First-principles data

formula; symmetry; case; method; remark; result
4H-SiC; P63mc; Br on C's site, 4H polytype, hexagonal (h) C site, charge +3; PBEsol; from a small supercell, whose images affect the defect strongly; "distance from Br to Si (the 3 nearest Si) 2.31 Å; stretching force constant between Br and Si (the 3 nearest Si) 6.4 eV/Å²; distance from Br to Si (the 4th nearest Si) 2.34 Å; stretching force constant between Br and Si (the 4th nearest Si) 5.6 eV/Å²"
zinc blende Ge0.5Si0.5; -; Br atom occupying a Ge lattice site, ordered model, charge +1; r2SCAN; rough, as its electronic state depends on the k-points; "distance from Br to Si (the nearest Si) 2.58 Å; distance from Br to Si (the 2nd to 4th nearest Si) 2.80 Å"